Simulation summary

[PBEsol on HSE06 geometries] polar orthorhombic hafnia (Pca2_1), N_O, charge +2, spin 1/2, on the O site with 3 Hf at a mean 2.10 Å, about C1 symmetry, nucleus: Hf with 6 O at 2.05 to 2.20 Å and 1 N at 2.20 Å, 2.2 Å from the atom with the most spin (remark: the electron may be partly the host's own; the isotropic part lacks core polarization): isotropic ¹⁷⁷Hf hyperfine coupling a = -11.5 MHz, axial ¹⁷⁷Hf hyperfine coupling b (A∥ = a + 2b) = -0.12 MHz